DFT results

At the r2SCAN meta-GGA level, CaHf(PO4)2 (Pnma) shows a hole eff. mass (b direction) of 1.4 m_e, an a-axis hole effective mass of 5.8 m_e and a mh* (∥ c) of 18 m_e. At the r2SCAN meta-GGA level, CaMgCuGa (C2/m) shows a Bader volume averaged over Ca sites of 15.5 Å3, a Bader volume averaged over Mg sites of 7.3 Å3, a Bader volume averaged over Cu sites of 25.5 Å3 and a Bader volume averaged over Ga sites of 34.7 Å3. According to r2SCAN meta-GGA, Ti3AuO (Cmcm) has an elastic stiffness constant C44 of 80.2 GPa, an elastic stiffness constant C55 of 85.2 GPa and an elastic stiffness constant C66 of 84.7 GPa. According to r2SCAN meta-GGA, V4Cr3Pt (P4/mmm) has a vanadium 3d density of states at the Fermi energy per eV per vanadium atom of 0.83, a chromium 3d density of states at the Fermi energy per eV per chromium atom of 0.26 and a platinum 5d density of states at the Fermi energy per eV per platinum atom of 0.40. At the r2SCAN meta-GGA level, YMgSi (Pnma) shows an yttrium 4d occupation number per atom of 2.3, a mean energy of the filled yttrium 4d states measured from the Fermi level of -2.04 eV, a silicon 3p occupation number per atom of 3.7 and a mean energy of the filled silicon 3p states measured from the Fermi level of -2.56 eV. According to r2SCAN meta-GGA, Hf3Rh2Ir (P-3m1) has a Bader volume averaged over Hf sites of 13.0 Å3, a Bader volume averaged over Rh sites of 20.3 Å3 and a Bader volume averaged over Ir sites of 24.2 Å3. At the r2SCAN meta-GGA level, Nb12ZnSn3 (Pmmm) shows a niobium 4d density of states at the Fermi energy per eV per niobium atom of 1.63, a zinc 3d density of states at the Fermi energy per eV per zinc atom of 0.067, a tin 5s density of states at the Fermi energy per eV per tin atom of 0.034 and a tin 5p density of states at the Fermi energy per eV per tin atom of 0.38. According to r2SCAN meta-GGA, PdZn3 (Pmmn) has a real part of the dielectric constant at a wavelength of 633 nm of -14 and an imaginary dielectric function ε2(633 nm) of 12. At the r2SCAN meta-GGA level, Fe4CoSi (P4/mmm) shows a maximum ρλ over the transport axes of 106 ×10⁻¹⁶ Ω m². At the r2SCAN meta-GGA level, ZnMn3Cr8S16 (R3m) shows an electron density-of-states effective mass of 1.8 m_e, a CB effective density of states at 300 K of 6e+19 cm^-3, an energy distance to the next-lowest conduction band with the same spin orientation of 0.02 eV, an energy of the opposite-spin conduction band minimum above the CBM of 0.03 eV, an effective mass of holes of 1.0 m_e and a hole DOS mass mdh of 1.5 m_e. According to r²SCAN+rVV10, Rb6Br5F (C2/m) has a Bader volume averaged over Rb sites of 29.2 Å3, a Bader volume averaged over Br sites of 47.4 Å3 and a Bader volume averaged over F sites of 22.8 Å3. At the r2SCAN meta-GGA level, Ti4GaAsN2 (P-6m2) shows a modulus of rigidity of 112 GPa, a modulus of elasticity in tension of 276 GPa, a negative ratio of transverse to axial strain of 0.23, a mass per unit volume of 5.85 g/cm3, a B of 173 GPa and a universal elastic anisotropy index of 0.16. At the r2SCAN meta-GGA level, SrNbTeO6 (P-31c) shows a total DOS at the Fermi energy calculated with SOC of 0.38 per eV per atom. According to r2SCAN meta-GGA, HoVO4 (I4_1/amd) has an effective mass of electrons of 1.20 m_e. At the r2SCAN meta-GGA level, LaIr2Al2 (I4/mmm) shows a theoretical Eg of 0.0 eV. At the r2SCAN meta-GGA level, Sc4CS2 (Cmmm) shows a reflectance at 450 nm of 31 %, a reflectance at 550 nm of 27 %, a reflectance at 633 nm of 33 % and a reflectance at 650 nm of 33 %.